Calculated properties

Within r2SCAN, a neutral Ti-on-In antisite in ZrTiPdIn (P4mm) (32-atom cell) is found to have a mean radial shift ⟨Δr⟩ of the defect's first neighbours (negative if inward) of -0.045 Å and a largest host-atom relaxation distance of 0.148 Å.

A neutral Au vacancy (site 4 of 4) in Au4Ga3Sn3 (P3m1) (40-atom cell) was studied in r2SCAN, where its mean radial shift ⟨Δr⟩ of the defect's first neighbours (negative if inward) equals -0.145 Å and its largest host-atom relaxation distance equals 0.523 Å.

A neutral Sn-on-Si antisite (next to 2 Ge and 2 Si) in Si2GeSn (I212121) (32-atom cell) was studied in PBEsol, where its mean radial shift ⟨Δr⟩ of the defect's first neighbours (negative if inward) equals 0.169 Å and its largest host-atom relaxation distance equals 0.175 Å.

A neutral missing antimony atom in Al₃As₂Sb (P6₃mc) (cell size N_atoms = 48) was studied in r2SCAN, where its mean radial shift ⟨Δr⟩ of the defect's first neighbours (negative if inward) equals -0.190 Å and its largest host-atom relaxation distance equals 0.458 Å.